Simulation summary

We ran BLYP on Ti₃Mo₂Pd (space group P4/mmm, No. 123) (remark: doubtful: it includes the strain energy of another functional's geometry) and found that its formation energy from the elements is -0.3 eV atom⁻¹.
When TaRh₇ (space group Fm3̄m, No. 225) is calculated with SCAN, the formation energy from the elements is -0.3 eV atom⁻¹.
When Zr₂PdAl₂ (space group P4/mbm, No. 127) is calculated with DFT-PBEsol, the formation energy from the elements is -0.6 eV atom⁻¹.
When TiZrCrRu (space group P4mm, No. 99) is calculated with DFT-PBEsol, the formation energy from the elements is -0.2 eV atom⁻¹.